First-principles data

## Np2Te3 (Pnma)
r2SCAN+rVV10 results
maximum magnetic moment on an individual atom: 3.88 μB
net magnetization: 0.59 T
energy of the lowest non-ferromagnetic order relative to the ferromagnetic state: 7 meV per magnetic atom

## LiCuTe (F-43m)
r2SCAN+rVV10 results
B_0: 52 GPa